First-principles data

Calculations on sodium sulfhydrate [P2_1/m] with DFT (r2SCAN) yield a stiffness coefficient c44 of 9.7 GPa, a stiffness coefficient c55 of 12.8 GPa, a stiffness coefficient c66 of 14.2 GPa, a stiffness coefficient c15 of 2.5 GPa, a stiffness coefficient c25 of -6.2 GPa and a stiffness coefficient c35 of 1.1 GPa. With DFT (r2SCAN), we obtain for intermetallic Rh6CuZn [C2/m] a stiffness coefficient c11 of 384 GPa, a stiffness coefficient c12 of 194 GPa, a stiffness coefficient c13 of 149 GPa, a stiffness coefficient c22 of 336 GPa, a stiffness coefficient c23 of 199 GPa and a stiffness coefficient c33 of 380 GPa. With DFT (r2SCAN), we obtain for intermetallic Sc6Fe2Au [Immm] a stiffness coefficient c44 of 30.9 GPa, a stiffness coefficient c55 of 39.9 GPa and a stiffness coefficient c66 of 41.8 GPa. Calculations on Sb2Se [C2/m] with r²SCAN+rVV10 yield a stiffness coefficient c11 of 73.2 GPa, a stiffness coefficient c12 of 49.6 GPa, a stiffness coefficient c13 of 11.9 GPa, a stiffness coefficient c22 of 82.3 GPa, a stiffness coefficient c23 of 7.4 GPa and a stiffness coefficient c33 of 86.0 GPa. Calculations on ZnBeSe2 (zinc beryllium selenide) [R3m] with DFT (r2SCAN) yield a stiffness coefficient c11 of 126 GPa, a stiffness coefficient c12 of 43.5 GPa, a stiffness coefficient c13 of 37.8 GPa, a stiffness coefficient c33 of 149 GPa, a stiffness coefficient c44 of 35.1 GPa and a stiffness coefficient c14 of -11.2 GPa. With DFT (r2SCAN), we obtain for Ca2Ga2Sn2O9 [Pbcn] a stiffness coefficient c44 of 43.7 GPa, a stiffness coefficient c55 of 71.2 GPa and a stiffness coefficient c66 of 77.2 GPa. Calculations on SrNiSn [C2/m] with DFT (r2SCAN) yield a stiffness coefficient c11 of 66.6 GPa, a stiffness coefficient c12 of 27.1 GPa, a stiffness coefficient c13 of 22.0 GPa, a stiffness coefficient c22 of 121 GPa, a stiffness coefficient c23 of 21.3 GPa and a stiffness coefficient c33 of 60.9 GPa. With r²SCAN+U, we obtain for CrIn2SbO8 [Cmmm] a stiffness coefficient c11 of 441 GPa, a stiffness coefficient c12 of 48.3 GPa, a stiffness coefficient c13 of 162 GPa, a stiffness coefficient c22 of 316 GPa, a stiffness coefficient c23 of 119 GPa and a stiffness coefficient c33 of 389 GPa. Calculations on Pr3WO6(BO3) [P63] with DFT (r2SCAN) yield a stiffness coefficient c11 of 215 GPa, a stiffness coefficient c12 of 94.3 GPa, a stiffness coefficient c13 of 87.3 GPa, a stiffness coefficient c33 of 202 GPa and a stiffness coefficient c44 of 55.2 GPa. Calculations on Nd2CoPtO6 (neodymium cobalt platinum oxide) [P2_1/c] with r²SCAN+U yield a stiffness coefficient c11 of 232 GPa, a stiffness coefficient c12 of 157 GPa, a stiffness coefficient c13 of 135 GPa, a stiffness coefficient c22 of 236 GPa, a stiffness coefficient c23 of 154 GPa and a stiffness coefficient c33 of 260 GPa. With DFT (r2SCAN), we obtain for intermetallic TiRu6Ga5 [Cmmm] a stiffness coefficient c11 of 374 GPa, a stiffness coefficient c12 of 139 GPa, a stiffness coefficient c13 of 169 GPa, a stiffness coefficient c22 of 380 GPa, a stiffness coefficient c23 of 170 GPa and a stiffness coefficient c33 of 347 GPa. Calculations on CoPt5As (cobalt platinum arsenide) [P4/mmm] with DFT (r2SCAN) yield a stiffness coefficient c11 of 300 GPa, a stiffness coefficient c12 of 191 GPa, a stiffness coefficient c13 of 173 GPa, a stiffness coefficient c33 of 279 GPa, a stiffness coefficient c44 of 78.4 GPa and a stiffness coefficient c66 of 122 GPa. With DFT (r2SCAN), we obtain for Ag5Zn2Al4 [C2/m] a stiffness coefficient c11 of 178 GPa, a stiffness coefficient c12 of 77.0 GPa, a stiffness coefficient c13 of 64.4 GPa, a stiffness coefficient c22 of 109 GPa, a stiffness coefficient c23 of 66.3 GPa and a stiffness coefficient c33 of 173 GPa. With DFT (r2SCAN), we obtain for InTi4PN2 [P-6m2] a stiffness coefficient c11 of 306 GPa, a stiffness coefficient c12 of 93.0 GPa, a stiffness coefficient c13 of 105 GPa, a stiffness coefficient c33 of 325 GPa and a stiffness coefficient c44 of 128 GPa. With DFT (r2SCAN), we obtain for intermetallic Zr2Zn3In3 [Pmmm] a stiffness coefficient c11 of 182 GPa, a stiffness coefficient c12 of 63.3 GPa, a stiffness coefficient c13 of 57.8 GPa, a stiffness coefficient c22 of 177 GPa, a stiffness coefficient c23 of 57.8 GPa and a stiffness coefficient c33 of 171 GPa. With r²SCAN+rVV10, we obtain for C20H24CuN2O4 [P-1] a stiffness coefficient c44 of 9.3 GPa, a stiffness coefficient c55 of 11.7 GPa, a stiffness coefficient c66 of 18.2 GPa, a stiffness coefficient c14 of 1.6 GPa, a stiffness coefficient c15 of -0.3 GPa and a stiffness coefficient c16 of 10.0 GPa.